NaMnVO4 (Pnma) / r2SCAN+U / shear modulus: 36 GPa / Young's modulus: 96 GPa
Fe5Co4 (I4/mmm) / r²SCAN / shear modulus: 110 GPa / Young's modulus: 279 GPa
anti-K2NiF4-type Ba4As2O / r²SCAN / shear modulus: 24 GPa / Young's modulus: 60 GPa
VCrC (P21212) / PBEsol / shear modulus: 155 GPa / Young's modulus: 393 GPa
ZnNi3B4O10 (P1) / r2SCAN+U / shear modulus: 58 GPa / Young's modulus: 153 GPa
Ca3SbBO3 (P63/mmc) / r²SCAN / shear modulus: 46 GPa / Young's modulus: 112 GPa
LiNbO3-type FeGaO3 (R3c) / r²SCAN / shear modulus: 92 GPa / Young's modulus: 243 GPa
LaTi2Rh2 (I4/mmm) / r²SCAN / shear modulus: 26 GPa / Young's modulus: 74 GPa